First-principles data

ωB97M-V//r²SCAN+rVV10 predicts that the reaction Ru(C6H6)(chd·H)* + H2 → RuH(C6H6)* + chd·H2 on amorphous SiO2 with 4.1 OH per nm², carrying the product of O-H* + Ru(C6H6)(chd) → O-Ru(C6H6)(chd·H)* (1.45 nm² cell) (remark: not checked against measurements; a lower path may exist; one patch of a glass that a learned potential made; the precursor's own reaction is doubtful; the reference surface relaxed to a lower form; the slab has a lower form) has an activation barrier (from the adsorbed state) of 1.26 eV and a transition-state energy (relative to the separated reactants) of 1.15 eV.

ωB97M-V//r²SCAN+rVV10 with a CCSD(T) cluster correction predicts that the reaction Cl* + H* → HCl(g) (recombinative desorption) at the two atoms of one dimer (Si-Cl and Si-H) on otherwise H-covered Si(001)-2×1 under −1.5% in-plane strain (2.29 nm² cell) (remark: r2SCAN+rVV10 missed its lab check on barriers; the saddle may be that of another motion) has an activation barrier of 2.82 eV, a reverse barrier (from the adsorbed products) of 0.00 eV and an overall barrier (largest rise from any state to a later one, desorption included) of 3.06 eV.